DFT results

NaRhPb2 (space group Cmcm, no. 63) by revTPSS → volume 23.4 Å³ per atom
CaB2C6 (space group Fmm2, no. 42) by the Wannier-Mott model (on r2SCAN's masses and permittivity) (remark: by the Wannier-Mott model) → calculated binding energy of the exciton that the optical gap counts 0.03 eV